Simulation summary

Q: What does PBEsol give for Ti$_{4}$Al (Imma, #74)?
A: The density is 4.50 g/cm³, the energy above competing phases is 62 meV/atom and the states at Fermi level is 1.17 per eV per atom.

Task: estimate the r2SCAN result for ZnPtO3 (R-3).
Answer: density 9.44 g/cm³, energy above competing phases 40 meV/atom and cohesive energy 4.15 eV/atom

Task: estimate the r2SCAN result for Ca3Ni4B4N3 (I4/mmm).
Answer: density 4.69 g/cm³, energy above competing phases 16 meV/atom, cohesive energy 5.45 eV/atom and states at Fermi level 0.33 per eV per atom

Task: estimate the LDA result for Ca$_{2}$Pd$_{2}$Al (C2/c, #15).
Answer: density 5.23 g/cm³, energy above competing phases -33 meV/atom and states at Fermi level 0.34 per eV per atom

Q: What does r2SCAN give for Li$_{24}$RhNb$_{7}$O$_{32}$ (Cm, #8)?
A: The density is 4.04 g/cm³, the energy above competing phases is 8 meV/atom and the cohesive energy is 5.29 eV/atom.

Task: estimate the r2SCAN result for YIn(BO$_{3}$)$_{2}$ (R$\bar{3}$, #148).
Answer: density 4.77 g/cm³, energy above competing phases 15 meV/atom and cohesive energy 6.41 eV/atom

Q: What does r2SCAN give for B1 Rh2 Zn1 (Cmcm)?
A: The density is 9.90 g/cm³, the energy above competing phases is -18 meV/atom, the cohesive energy is 5.12 eV/atom and the states at Fermi level is 0.34 per eV per atom.

Q: What does r2SCAN give for Ho$_{6}$HfTa$_{5}$N$_{12}$ (P$\bar{6}$2m, #189)?
A: The density is 12.88 g/cm³, the energy above competing phases is 28 meV/atom and the states at Fermi level is 0.11 per eV per atom.

Task: estimate the r2SCAN result for cubic Laves phase HfFe$_{2}$.
Answer: density 11.09 g/cm³, energy above competing phases -111 meV/atom, cohesive energy 5.49 eV/atom and states at Fermi level 0.47 per eV per atom

Q: What does r2SCAN give for Fe$_{4}$CoAl$_{2}$ (R$\bar{3}$m, #166)?
A: The density is 6.68 g/cm³, the energy above competing phases is 54 meV/atom, the cohesive energy is 4.58 eV/atom and the states at Fermi level is 0.53 per eV per atom.

Q: What does PBE0 give for CoGa$_{15}$Si$_{16}$O$_{48}$ (P31m, #157)?
A: The density is 4.21 g/cm³ and the energy above competing phases is 83 meV/atom.

Q: What does r2SCAN+rVV10 give for Sr$_{2}$BiRuO$_{6}$ (C2/m, #12)?
A: The density is 6.82 g/cm³, the energy above competing phases is 29 meV/atom and the cohesive energy is 5.11 eV/atom.

Q: What does r2SCAN give for VBO$_{4}$ (I$\bar{4}$, #82)?
A: The density is 2.48 g/cm³, the energy above competing phases is 15 meV/atom and the cohesive energy is 6.19 eV/atom.

Task: estimate the r2SCAN result for Ho6Cu2In (Immm).
Answer: density 8.87 g/cm³ and states at Fermi level 0.76 per eV per atom

Task: estimate the r2SCAN result for Ti$_{3}$Co$_{2}$Ga$_{3}$ (P$\bar{4}$m2, #115).
Answer: density 6.94 g/cm³, energy above competing phases 91 meV/atom, cohesive energy 4.43 eV/atom and states at Fermi level 0.21 per eV per atom

Q: What does r2SCAN+rVV10 give for Ga$_{3}$AsTe$_{2}$Se (Cm, #8)?
A: The density is 5.41 g/cm³, the energy above competing phases is 17 meV/atom and the cohesive energy is 3.30 eV/atom.